GGA-PBE gives rock-salt TiN (space group Fm-3m) (-1.5% biaxial strain in the (110) plane) a density of states within about 0.2 eV of the Fermi energy of 0.414 states/eV per atom, a ⟨v_F⟩ of 7.112 10⁵ m/s, an elastic strain energy of 8.483 meV atom⁻¹ and a ⟨σ_∥⟩ (tension positive) of -9.333 GPa.